crystal	symmetry	system	method	bond distance r_Al–N (bond with the largest elongation, shear strain 0%) [Å]	bond distance r_Al–N (bond with the largest elongation, shear strain 1.4%) [Å]	bond distance r_Al–N (bond with the largest elongation, shear strain 3.5%) [Å]	bond distance r_Al–N (bond with the largest elongation, shear strain 7%) [Å]	bond distance r_Al–N (bond with the largest elongation, shear strain 10.5%) [Å]	bond distance r_Al–N (bond with the largest elongation, shear strain 14%) [Å]
aluminum nitride	P63mc	periodically ordered alloy containing 1 Ga_Al per 6 Al lattice sites, wurtzite-type, uncharged Al5GaN6 cell in space group P31m, under pure shear stress along [-12-10] on (10-10), remaining stresses relaxed	r2SCAN	1.894	1.897	1.901	1.909	1.917	1.925